DFT-r2SCAN gives CaIr$_{2}$P [#141] (remark: metallic, and in good metals electrons carry most of the heat) a Pugh's ratio B/G of 2.16, a longitudinal elastic wave velocity (v$_{l}$) of 5.08 km/s, a transverse acoustic velocity of 2.72 km/s, a mean sound velocity v$_{m}$ of 3.04 km/s, a T$_{Debye}$ of 349 K and a κ$_{L}$,min of 0.87 W/(m·K). DFT-r2SCAN gives Na2CeF6 [P321] an atomic volume of 12.5 Å^3/atom. DFT-r2SCAN predicts that VW$_{8}$ [#139] has a spectral reflectance R(λ) at 450 nm of 52 %, a spectral reflectance R(λ) at 550 nm of 54 %, a spectral reflectance R(λ) at 633 nm of 59 % and a spectral reflectance R(λ) at 650 nm of 59 %. DFT-r2SCAN predicts that CdZnPdF$_{6}$ [#163] has an energy above the convex hull of 36 meV atom⁻¹, a cohesive energy (E$_{coh}$) of 3.45 eV per atom and a mass density of 5.48 g/cm³. r2SCAN shifted to the HSE06 gap predicts that Li2TlInS4 [I-4] has a RI (long-wavelength limit) of 2.30, an ε$_{inf}$ of 5.28, a n(589 nm) of 2.49, an optical anisotropy Δn in the long-wavelength limit of 0.000, a double refraction for 589 nm light of 0.000 and a lowest photon energy with direct absorption coefficient α$_{dir}$ ≥ 1 μm⁻¹ of 2.60 eV. r2SCAN+rVV10 gives Rb$_{2}$Au$_{2}$P$_{2}$S$_{6}$ [#12] an atomic volume of 24.9 Å^3/atom. DFT-r2SCAN gives CrFe$_{3}$P$_{4}$ [#6] a C$_{11}$ of 360 GPa, a C$_{12}$ of 86.5 GPa, a C$_{13}$ of 106 GPa, a C$_{22}$ of 240 GPa, a C$_{23}$ of 74.8 GPa and a C$_{33}$ of 344 GPa. DFT-r2SCAN gives Au$_{2}$CuAl [#8] a closest Cu–Al contact distance of 2.61 Å, a closest Au–Cu contact distance of 2.66 Å and a closest Au–Al contact distance of 2.67 Å. r2SCAN+rVV10 gives BiTi$_{2}$Se$_{6}$ [#12] a Bi quadrupolar coupling constant C$_{Q}$ (absolute value) of 147 MHz and a highest nuclear quadrupole resonance frequency of bismuth of 23.9 MHz. DFT-r2SCAN gives Mn$_{2}$FeCuN [#123] a real permittivity ε′ at 633 nm of 3.3 and an ε″(633 nm) of 16. DFT-r2SCAN gives HfZr$_{2}$Ga [#123] a PDOS(E$_{F}$) of hafnium 5d orbitals per eV per atom of Hf of 0.71, a PDOS(E$_{F}$) of zirconium 4d orbitals per eV per atom of Zr of 0.79, a PDOS(E$_{F}$) of gallium 4s orbitals per eV per atom of Ga of 0.017 and a PDOS(E$_{F}$) of gallium 4p orbitals per eV per atom of Ga of 0.22. DFT-r2SCAN predicts that Ba$_{5}$Rh$_{2}$Au [#140] has an interband contribution to ε$_{2}$ at 0.5 eV of 51, an interband contribution to ε$_{2}$ at 0.75 eV of 26, an interband contribution to ε$_{2}$ at 1 eV of 24, an interband contribution to ε$_{2}$ at 1.25 eV of 19, an interband contribution to ε$_{2}$ at 1.5 eV of 21 and an interband contribution to ε$_{2}$ at 2 eV of 16. r2SCAN+rVV10 gives Sr$_{6}$AuAs$_{2}$N [#14] an electronic DOS at the Fermi energy of 0.13 per eV per atom. r2SCAN+U gives RbVF3 [Pm-3m] a computed smallest direct gap of 3.43 eV. r2SCAN+rVV10 predicts that Ag2MnGaSe4 [I-4] has a bulk elastic modulus of 58 GPa. DFT-r2SCAN gives BaRhPF [P4/nmm] a wavelength of the reflectance dip of 470 nm and a R at the reflectance dip of 26 %. r2SCAN+rVV10 gives IrBi4 [I41/a] a ΔH$_{f}$ of 0.08 eV per atom. DFT-r2SCAN predicts that Ag$_{5}$TeS$_{6}$ [#12] has a closest Ag–S contact distance of 2.53 Å and a closest Te–S contact distance of 2.64 Å. DFT-r2SCAN predicts that MgAg3Ga6 [Cmc21] has a plasma frequency ω$_{p}$ of 4.83 eV, a Fermi-surface rms average of v$_{F}$ of 7.26 ×10⁵ m/s, a λ × ρ$_{0}$ of 16.2 ×10⁻¹⁶ Ω m², a ħω_p,min of 3.94 eV, a ħω_p (max) of 5.34 eV and a best-axis ρλ of 13.6 ×10⁻¹⁶ Ω m². r2SCAN+U gives Cu2ScCrO4 [P-3m1] a m$_{e}$* in the ab plane of 0.95 m_0 and a m$_{e}$*[001] of 1.5 m_0. r2SCAN+U gives Bi$_{2}$MnInO$_{6}$ [#1] a Mn spin moment magnitude (with SOC) of 3.36 Bohr magnetons and a total spin moment (SOC included) of 3.99 μB per formula unit. r2SCAN+rVV10 gives CdGeI$_{4}$ [#12] a ΔH$_{f}$ of -0.50 eV per atom. DFT-r2SCAN predicts that Co$_{3}$AuAl$_{4}$ [#123] has a principal EFG component V$_{zz}$ at the Al site of -0.46 ×10²¹ V/m², a η$_{Q}$(Al) of 0.21, an Al quadrupolar coupling constant C$_{Q}$ (absolute value) of 1.63 MHz and a highest nuclear quadrupole resonance frequency of aluminum of 0.486 MHz. r2SCAN shifted to the HSE06 gap gives K2PbO3 [P63/mcm] an index of refraction at 589 nm for light polarized perpendicular to the c-axis of 2.15 and a n$_{c}$(589 nm) of 2.08.